DFT results

Compound, System, Functional, Remark, Schottky barrier height change for electrons relative to the clean interface [eV]
Se in place of Si at the interface of NiSi(100) on Si(111), 1.3×10¹⁴ per cm², HSE06, an idealized interface; the same calculation in r2SCAN failed its lab check, -0.05
As-for-Ge/Si substitution at the NiSi0.5Ge0.5(010)/Si0.5Ge0.5(001) heterointerface, 1.62×10¹⁴ per cm², r2SCAN, a nearly equal site gives another shift; an idealized interface; this method failed its lab check, -0.14
Pt in place of Ti at the interface of Ti5Si3(0001) on Si(111), 0.49×10¹⁴ per cm², r2SCAN, another sort of site lies lower; an idealized interface; this method failed its lab check, -0.02
Y in place of Ti at the interface of C49-TiSi2(010) on Si(001), 1.69×10¹⁴ per cm², HSE06, a lone dopant may differ; an idealized interface; the same calculation in r2SCAN failed its lab check, -0.04
Si→Sb substitution at the MoSi2(110)/Si(111) junction interface, 0.49×10¹⁴ per cm², r2SCAN, an idealized interface; this method failed its lab check, -0.06
Mg in place of Ga at the interface of Ag(110) on GaAs(110), 2.2×10¹⁴ per cm², HSE06, an idealized interface; the same calculation in r2SCAN failed its lab check on Si and Ge, 0.17
Ir in place of Ni at the interface of NiSi(001) on Si(001), 0.56×10¹⁴ per cm², r2SCAN, an idealized interface; this method failed its lab check, 0.00
germanium substituting for silicon at the Al(001)/Si(001) interface, 1.69×10¹⁴ per cm², r2SCAN, an idealized interface; this method failed its lab check, -0.01
interfacial W_Ti in TiSi(001)/Si(111), 1.95×10¹⁴ per cm², HSE06, an idealized interface; the same calculation in r2SCAN failed its lab check, -0.13
Si→In substitution at the TiSi(001)/Si(111) junction interface, 1.95×10¹⁴ per cm², r2SCAN, a nearly equal site gives another shift; an idealized interface; this method failed its lab check, 0.29
CoSi2(110)/Si(110) interface with As substituted for Si, 1.59×10¹⁴ per cm², HSE06, an idealized interface; the same calculation in r2SCAN failed its lab check, -0.20
interstitial Cl at the TiN(001)/Si(001) interface, 1.35×10¹⁴ per cm², HSE06, a coarse k-mesh; a lone dopant may differ; an idealized interface; the same calculation in r2SCAN failed its lab check, 0.32
Si→S substitution at the NiSi(212)/Si(001) junction interface, 1.69×10¹⁴ per cm², r2SCAN, a lone dopant may differ; an idealized interface; this method failed its lab check, -0.25
"S in place of Si at the interface of CoSi2(111) on Si(111), type A", 1.95×10¹⁴ per cm², r2SCAN, a nearly equal site gives another shift; a lone dopant may differ; an idealized interface; this method failed its lab check, 0.13
"Al in place of Si at the interface of NiSi2(111) on Si(111), type B", 1.95×10¹⁴ per cm², r2SCAN, the Fermi level reaches a band edge; an idealized interface; this method failed its lab check, 0.05
H as an interstitial at the interface of NiSi(100) on Si(111), 1.3×10¹⁴ per cm², HSE06, an idealized interface; the same calculation in r2SCAN failed its lab check, 0.00